According to r2SCAN meta-GGA, near-interfacial O_i defect in an a-HfO2/a-InGaZn4O7 stack (0.1 Å inside a-HfO2 from interface 2, coordinated by 1 O (q = +2) or by 2 Hf and 1 In (q = -2)) (remark: one site in one model; a metastable level in HSE06; the defect moves or rebonds away from this site; its depth differs with its charge; the same calculation in HSE06 missed its lab check) has a 0/-1 trap level above the valence band edge of amorphous InGaZn4O7 of 1.29 eV.
According to r2SCAN meta-GGA, amorphous Cu50Zr50 with one Zr atom replaced by Ga (averaged over sites) (remark: a learned potential made the glass) has a net Bader charge of Ga of -0.44 e, an atoms-in-molecules (AIM) volume of Ga of 18.8 Å3, a local magnetic moment of Ga of 0 Bohr magnetons and a separation of the gallium atom from its closest neighbor of 2.61 Å.
At the transition-state theory with Eckart tunneling on PW6B95-D3(BJ)//ωB97X-D3(BJ) level, the gas-phase ligand exchange PtH(MeCp)(CH3)2 + BH3 → PtH2(MeCp)(CH3) + BH2CH3 (remark: not checked against measurements; a lower saddle may exist) shows a log₁₀[k∞(100 °C)/(cm³ molec⁻¹ s⁻¹)] of -22.3, a log₁₀[k∞(200 °C)/(cm³ molec⁻¹ s⁻¹)] of -20.4, a log₁₀[k∞(300 °C)/(cm³ molec⁻¹ s⁻¹)] of -19.2 and a log₁₀[k∞(400 °C)/(cm³ molec⁻¹ s⁻¹)] of -18.3.
According to DD-r2SCAN, Ni on Ge's site in rutile GeO2 (P42/mnm) (net spin 1 μB at charge -1 and 2 μB at charge -2) (remark: a lower electronic state was found; such barriers missed their lab check, and real ones can be far lower) has a classical barrier to electron trapping by the defect in charge state -1, from configuration-coordinate curves of 0.42 eV, a Marcus activation energy for electron capture by the defect in charge state -1 of 0.49 eV and a Marcus-theory energy barrier to hole capture, initial charge -2 of 0.39 eV.
According to LAK on r2SCAN geometries, an O atom (bonded to 2 Ga and 1 Zn; to 3 Ga without the defect; 3.37 Å from the defect) at an O vacancy (charge +2; the missing O was bonded to 1 Ga and 2 Zn; nearest metals Zn at 2.5 Å, Zn at 2.5 Å, Ga at 2.8 Å, Ga at 3.1 Å and Ga at 3.4 Å) in amorphous Ga-Zn oxide (Ga:Zn = 1:1) (remark: such values missed their lab check; a learned potential made the glass; includes a lasting rearrangement of the glass) has a ¹⁷O QCC (C_Q) of 4.48 MHz.
At the HISS level, a Si vacancy with added 2 H near the interface of SiO2 on Si0.75Ge0.25(001) strained to Si (within Si0.75Ge0.25, 3.5 Å from interface no. 1) (remark: one site in one model; one charge is only metastable; the same calculation in HSE06 missed its lab check) shows an Et − Ev (-1/-2), Si0.75Ge0.25 of 1.30 eV.
According to HSE06 hybrid DFT, O vacancy near the amorphous ZrO2/amorphous Al2O3 interface (0.6 Å deep in amorphous ZrO2 measured from interface 1, site bonded to 3 Zr atoms, Fermi level at its own VBM, O2 molecules as reservoir) (remark: one site in one model; not converged with the cell's size; not checked against measurements) has a ΔEf, charge state +1 of 1.68 eV.
According to r2SCAN meta-GGA, interfacial Ni at coincident Mo(110)/TiN(001) (one solute per 0.84 nm² of interface, lattice-matched at 12:10 surface cells with a 26.2° twist, mismatch strain of -1.9% and -4.1% taken up by TiN) (remark: this method missed its lab check; an idealized interface, with no sites tried inside the TiN; the fracture surfaces are metastable) has a Rice-Wang change in work of separation per solute atom, solute on the Mo fracture surface (negative if embrittling) of -0.42 eV and a solute-induced change in work of separation, with the solute on the Mo side after fracture of -0.08 J/m².
According to r2SCAN+rVV10, a shorted capacitor of wurtzite Ga0.67Sc0.33N (0001) between Al-ended IrAl(001) electrodes (8 cation planes thick, ordered alloy with zigzag chains of the rarer cation, CsCl-type IrAl strained to fit the film, abrupt single-domain model, planes counted from the interface that the polarization points away from) (remark: not checked against measurements) has an average cation charge from Bader analysis in cation layer 7 of 1.69 e and an average cation charge from Bader analysis in cation layer 8 of 1.15 e.
At the optB86b-vdW on r2SCAN geometries level, tantalum diffusion by exchange with a vacancy in NbAl3 (I4/mmm) (substitutional on the Al site, paired with an Al vacancy, chemical potentials limited by the elemental phases or spontaneous vacancy formation, competing compounds neglected) (remark: the same calculation in r2SCAN missed its lab check; an upper bound; diffusion in real samples may be far faster) shows an Ea for diffusion, equilibrium cv, Nb-rich of 2.42 eV and an Ea for diffusion, equilibrium cv, Al-rich of 2.98 eV.
At the ωB97X-D3(BJ) level, the transition state for the gas-phase abstraction reaction HfF4 + GeH3 → HfF3 + GeH3F (doublet pathway) shows an abs(ν_imag) of 39 cm⁻¹, a r(Hf–Ge) for the extra bond linking the two reactants of 3.31 Å, a Hf-Ge MBO (additional reactant–reactant bond) of 0.26, a Hirshfeld group charge Q of the atoms originating from the first reactant of -0.31 e and an integrated spin density on the atoms of reactant 1 of 0.81.
According to PBEsol at r2SCAN's lattice, C on N's site next to P on Si's site in Si2N2O (Cmc21) (charge +1, C1 symmetry) has a d(P–O) at the defect of 1.569 Å and a d(C–P) at the defect of 1.726 Å.
According to RPBE//rev-vdW-DF2, C2H4 adsorbed on Al-terminated D023-ZrAl3(110) (remark: the same calculation in rev-vdW-DF2 missed its lab check) has a chemisorption or physisorption energy (negative if bound) of -0.55 eV and a formation energy w.r.t. CH4(g) + H2(g) of 1.88 eV.
At the HSE06 hybrid DFT level, Os on Ti's site in tetragonal SrTiO3 (I4/mcm) (net spin 1 μB at charge -1 and 0 μB at charge -2) (remark: the carrier changes its orbital on the way; depends on the cell's size; may include a distortion of the host itself; such barriers missed their lab check, and real ones can be far lower) shows a classical barrier to electron trapping by the defect in charge state -1, from configuration-coordinate curves of 0.03 eV and a Marcus activation energy for electron capture by the defect in charge state -1 of 0.03 eV.
At the DD-PBE0 on HSE06 geometries level, the vacancy–boron complex (VAl–BAl) in AlN (charge -1, spin 1, about C1 symmetry, nucleus: Al with 4 N at 1.88 to 1.94 Å, 1.94 Å from the atom with the most spin) shows a ²⁷Al nuclear quadrupole coupling constant (NQCC) of 5.07 MHz and a site spin magnetisation (Voronoi-cell integration) of 0.000 electrons.
According to G0W0@ωB97X-D3(BJ)//ωB97X-D3(BJ), gaseous VCl3(NEt2) (name: trichloro(diethylamido)vanadium) (remark: not checked against measurements) has a binding energy of the occupied level numbered 19 from the HOMO, degenerate sets counted once of 16.9 eV, a binding energy of the occupied level numbered 20 from the HOMO, degenerate sets counted once of 17.3 eV, a binding energy of the occupied level numbered 21 from the HOMO, degenerate sets counted once of 19.8 eV, a binding energy of the occupied level numbered 22 from the HOMO, degenerate sets counted once of 21.6 eV, a binding energy of the occupied level numbered 23 from the HOMO, degenerate sets counted once of 23.6 eV and a binding energy of the occupied level numbered 24 from the HOMO, degenerate sets counted once of 24.2 eV.